Calculated properties

monoclinic P21/c ZrO2 with 12.5% cation-site Cr doping and 3.12% of O sites vacant for charge compensation, stress-free, one quasi-random Zr28Cr4O62 cell by r²SCAN+rVV10 => mean BEC of Cr 3.33 e, mean BEC of Zr 5.28 e, mean BEC of O -2.60 e
ZrO2:Cr (Pca2₁, 6.25% cation-site substitution, 1.56% of O sites vacant for charge balance), stress-free, one quasi-random Zr30Cr2O63 cell by r²SCAN+rVV10 => mean BEC of Cr 3.43 e, mean BEC of Zr 5.36 e, mean BEC of O -2.66 e